Computed values

crystal; method; energy change from the start [eV]
AlN: AlN with 5 N added, in charge state +2, structure 1b7bd0; PBEsol; 1.26
TiN: the TiN(001) surface with 1 Hf, 1 N and 2 H added, structure 86d831; PBEsol; -3.86